Computed values

## sequential thermal exposure of Ni/Si-terminated NiSi(010) (axes b < a < c) to Ni(PF3)4 and then SiH3N(CH3)2 for NiSi ALD, doses: 10 Pa for 2 s then 100 Pa for 10 s, with 5 s purges
a mean-field microkinetic model on r²SCAN+rVV10//rev-vdW-DF2 (worse than guessing on published processes) results
remark: this model missed its lab check; no growth of NiSi, with solid SiC favoured; that may be false, as this functional puts deposition too far uphill
net per-cycle Ni growth at 100 °C: 0.00 atoms/nm²
net per-cycle Si growth at 100 °C: 0.00 atoms/nm²
net per-cycle Ni growth at 200 °C: 0.00 atoms/nm²
net per-cycle Si growth at 200 °C: 0.00 atoms/nm²
net per-cycle Ni growth at 300 °C: 0.00 atoms/nm²
net per-cycle Si growth at 300 °C: 0.00 atoms/nm²

## α-AlF3(01-12) with one extra AlF3 formula unit, reaction Al(OH)* + F* + H2O(g) → Al(OH)2* + HF(g) at the added Al atom (originally bonded to 5 F), surface unit cell of 1.92 nm²
rev-vdW-DF2//r²SCAN+rVV10 results
remark: not checked against measurements
ΔE_uptake of the ligand: 0.09 eV

## amorphous indium zinc oxide (In:Zn = 2:1 in atomic ratio) with interstitial chlorine, avg. over sites
HSE06 results
remark: a learned potential made the glass; not checked against measurements; a lower hop is often missed; one hop doesn't show how mobile it is
minimum hopping barrier E_b of Cl in charge state -1: 1.38 eV

## a-MgAl2O4, one N2 molecule
rev-vdW-DF2 on r²SCAN+rVV10 geometries results
remark: not checked against measurements; a learned potential made the glass; in some cells a lower path may be missing, or the gas is partly an ion, which semilocal DFT favours, or what the saddle joins is unconfirmed, or the top is approximate, as no saddle converged
activation energy for diffusion, from the most stable site to the top of the easiest path through the glass (median of 5 cells): 2.90 eV

## the reaction CH3OH* → CH3O* + H* on Mo(110) precovered with 10.7 O per nm², 1.12 nm² cell
rev-vdW-DF2 results
remark: not checked against measurements; the layer rearranges into a lower form than its reference; the layer has a lower arrangement that the search missed
reaction energy with each species adsorbed separately: -1.29 eV

## Ta(NMe2)5 adsorbed on bare GaN(10-10), molecular adsorbate, areal density 0.55 nm⁻²
r²SCAN+rVV10 results
remark: not checked against measurements; at best metastable, as a reacted form is lower in r2SCAN+rVV10
adsorption energy, negative when adsorption is favourable: -2.49 eV

## the aqueous cleavage of the Si-H bond of Si-H on the dimer of a nine-atom cage cut from Si(100) and capped with H (a cluster model of silicon) by OH⁻ with N(CH3)4⁺, 3 further explicit waters, etchant at 1 mol/L, its parts already together, associative path
B3LYP-D4/C-PCM results
remark: this method missed its lab check
free energy difference at 25 °C between the two points that fix the ωB97M-V barrier (upper minus lower): 80.7 kJ/mol

## TiB2 in P6/mmm, Os-on-B substitution (Os_B), chemical-potential range limited by precipitation of the pure elements or by vacancies forming spontaneously, without other compounds as competing phases
r2SCAN results
remark: not checked against measurements; may not be converged with the cell's size
solution energy of Os under Ti-rich conditions, relative to bulk Os: 6.52 eV
solution energy of Os under B-rich conditions, relative to bulk Os: 8.20 eV

## amorphous In-Ga-Zn-O (In:Ga:Zn = 5:1:6), O atom (bonded to 3 In; 2.93 Å from the defect) at an O vacancy holding one H (charge +1; as H on metal; the missing O was bonded to 1 In and 2 Zn; nearest metals Zn at 1.9 Å, Zn at 2.0 Å, In at 2.3 Å, Zn at 2.8 Å and Zn at 3.1 Å)
HSE06 on r²SCAN geometries results
remark: such values missed their lab check; a learned potential made the glass; includes a lasting rearrangement of the glass
¹⁷O C_Q: 5.83 MHz

## amorphous In-Ga-Zn-O (In:Ga:Zn = 3:2:1), O atom (bonded to 3 In at 2.11 to 2.20 Å), defect-free quenched configuration #8
r²SCAN with semicore states results
remark: such values missed their lab check; a learned potential made the glass
¹⁷O C_Q: 5.45 MHz

## amorphous SiO2 with 4.1 OH per nm², band of the antisymmetric Si-C stretch of CH3 bonded to Si (mixed with the skeletal bend at Si bonded to two C and two O; rock of CH3 bonded to Si; one mode per cell) at the reacting site after the step O-H* + O-SiMe2(NMe2)* → (O)2SiMe2* + HNMe2 (earlier: SiMe2(NMe2)2 binds at O-H and loses NMe2 as HNMe2), 1.5 nm² cell
r²SCAN+rVV10 results
remark: one small patch, and a learned potential made the glass; the product may have lower forms
contrib. of named motion to band: 50 %

## the reaction Ir(cyclo[C(CH2)CHCHCHCH])* → Ir* + cyclo[C(CH2)CHCHCHCH]* on Ir(211) precovered with 3.7 O per nm², 1.09 nm² cell
harmonic transition-state theory on optB88-vdW//rev-vdW-DF2 results
remark: the same calculation in rev-vdW-DF2 missed its lab check on clean surfaces' barriers; the barrier may be far too high, as the path may not begin at the reactant's lowest pose; the layer rearranges into a higher form than its reference, and a lower one may exist; DFT didn't follow the whole path
log10 k_fwd (s⁻¹) at 200 °C: -6.4
log10 k_fwd (s⁻¹) at 300 °C: -3.1
log10 k_fwd (s⁻¹) at 400 °C: -0.8
log10 of the reverse reaction rate per site in s⁻¹ at unit coverages and 300 °C: 1.5

## AlRu in Pm-3m, randomly distributed Sn_Al substitutional defects, 24% of Al sites, equivalent to 11.8 per 100 total lattice sites
PBEsol results
shortest Sn–Sn distance: 3.01 Å
minimum interatomic distance r_min for Sn-Al pairs: 2.96 Å
minimum interatomic distance r_min for Sn-Ru pairs: 2.59 Å
shortest Al–Al distance: 2.92 Å
minimum interatomic distance r_min for Al-Ru pairs: 2.54 Å
shortest Ru–Ru distance: 2.91 Å

## amorphous indium tin oxide (In:Sn = 9:1 in atomic ratio) with interstitial hydrogen, sample-averaged
DD-PBE0 results
remark: a learned potential made the glass; not checked against measurements
level depth E_C − ε(+1/-1) with each charge at its own most stable site (charge -1 limited to the hydride form): -1.20 eV

## polar orthorhombic (Pca21) HfO2 with Mg on 6.25% of the cation sites and Nb on 12.5% of the cation sites, stress-free, one quasi-random Hf26Nb4Mg2O64 cell, single domain, axis 1 the long one and 3 along the polarization as counted from fluorite
r2SCAN results
remark: not checked against measurements
piezoelectric coefficient d33: -1.5 pm/V
piezoelectric coefficient d31: -7.2 pm/V
piezoelectric coefficient d32: -1.8 pm/V
piezoelectric coefficient d15: -4.8 pm/V
piezoelectric coefficient d24: 7.3 pm/V
substrate-clamped piezoelectric response d33,f along c: -3.67 pm/V

## α-Al2O3 in R-3c, O–Si complex (O_i–Si_Al), charge 0, spin 1/2, about C1 symmetry, nucleus: O with 1 Si at 1.70 Å and 3 Al at 1.90 to 2.02 Å, 2.08 Å from the atom with the most spin
r²SCAN on HSE06 geometries results
remark: this charge is never the stable one; in a test radical the isotropic part was over 25% off the all-electron value
¹⁷O Fermi contact term: -45.1 MHz
anisotropic part b of the ¹⁷O hyperfine interaction (A∥ = a_iso + 2b): -8.18 MHz